Simulation summary

amorphous In-Ga-Zn oxide (In:Ga:Zn = 1:1:2), Zn atom (bonded to 4 O; 2.24 Å from the defect) at an O vacancy (charge +2; the missing O was bonded to 4 Zn; nearest metals Zn at 1.9 Å, Zn at 2.2 Å, Zn at 2.4 Å, Zn at 2.7 Å and Zn at 2.9 Å) by HSE06 on r²SCAN geometries (remark: such values missed their lab check; a learned potential made the glass) → ⁶⁷Zn quadrupolar coupling constant C_Q 28.4 MHz
a-InZnO (In:Zn = 1:2), Zn atom (bonded to 4 O; 3.00 Å from the defect) at an O vacancy with two H 4.1 and 4.2 Å away (charge 0; as two H on metals; the missing O was bonded to 4 In; the metals nearest to the vacant site are In at 2.3 Å, In at 2.6 Å, In at 2.6 Å, In at 2.8 Å and Zn at 3.0 Å) by LAK on r²SCAN geometries (remark: such values missed their lab check; a learned potential made the glass) → ⁶⁷Zn quadrupolar coupling constant C_Q 17.5 MHz